Calculated properties

LiK2BiCl6 [#146] by r2SCAN => theoretical smallest direct gap 4.394 eV